## Ge1 In1 O6 W1 in P42nm
r2SCAN+U results
bulk modulus B: 236 GPa

## Al1 In2 P3 in I-4m2
DFT-r2SCAN results
bulk modulus B: 75 GPa

## Au1 Fe1 Pt2 in R-3m
DFT-r2SCAN results
bulk modulus B: 198 GPa

## Cs4 Hg1 Sb2 in R-3m
r2SCAN+rVV10 results
bulk modulus B: 12 GPa

## Co6 Pd1 Sc12 in Im-3
DFT-r2SCAN results
bulk modulus B: 76 GPa

## Ag7 F12 Fe1 in R-3
r2SCAN+U results
bulk modulus B: 60 GPa

## V4C3 in R-3m
DFT-r2SCAN results
bulk modulus B: 273 GPa

## HfZr4Co5 in P4/mmm
DFT-r2SCAN results
bulk modulus B: 137 GPa

## Cr3 Cu2 S8 Ti1 in R-3m
DFT-r2SCAN results
bulk modulus B: 96 GPa

## Al5 Ca1 in P6/mmm
DFT-r2SCAN results
bulk modulus B: 67 GPa

## Cr1 Ni6 Ti1 in P-6m2
DFT-r2SCAN results
bulk modulus B: 204 GPa

## Au3 Ba2 Ge4 Zn1 in P-4m2
DFT-r2SCAN results
bulk modulus B: 72 GPa

## Al2 Ca1 Pd1 in Cmcm
DFT-r2SCAN results
bulk modulus B: 60 GPa

## B4 Ta1 V1 in P6/mmm
DFT-r2SCAN results
bulk modulus B: 277 GPa

## GaRuO4 in P21/c
DFT-r2SCAN results
bulk modulus B: 225 GPa

## Co1 Mn1 Ru1 Sb1 in F-43m
DFT-r2SCAN results
bulk modulus B: 187 GPa

## Au1 Cd1 Eu1 in Pnma
DFT-r2SCAN results
bulk modulus B: 58 GPa

## Ag1 Ga2 Pd1 Sc4 in R-3m
DFT-r2SCAN results
bulk modulus B: 95 GPa

## F1 Rb3 Te1 in Pm-3m
r2SCAN+rVV10 results
bulk modulus B: 22 GPa

## Ag1 Ba2 Pd2 in Immm
DFT-r2SCAN results
bulk modulus B: 49 GPa

## Cr3 Mn2 V3 in Pmmm
DFT-r2SCAN results
bulk modulus B: 103 GPa

## antiperovskite Y3AlC
DFT-r2SCAN results
bulk modulus B: 84 GPa

## Ca1 H6 Ir1 Na1 in F-43m
DFT-r2SCAN results
bulk modulus B: 47 GPa

## Er2 O6 W1 in P2/c
DFT-r2SCAN results
bulk modulus B: 178 GPa

## Al11 La3 in Immm
DFT-r2SCAN results
bulk modulus B: 74 GPa

## Ag6 Ba1 F12 in R-3m
DFT-r2SCAN results
bulk modulus B: 66 GPa

## Ag6 Ga4 Sr1 in P-6m2
DFT-r2SCAN results
bulk modulus B: 77 GPa

## C16H6AuCuF10N2 in P1
r2SCAN+rVV10 results
bulk modulus B: 15 GPa

## As1 Ge1 Rh2 in Pmc21
DFT-r2SCAN results
bulk modulus B: 178 GPa

## I6 K2 Re1 in P21/c
r2SCAN+rVV10 results
bulk modulus B: 14 GPa

## Br5 Cs4 Tl1 in I4
r2SCAN+rVV10 results
bulk modulus B: 14 GPa

## Bi1 O1 Se2 Y1 in P4/nmm
r2SCAN+rVV10 results
bulk modulus B: 66 GPa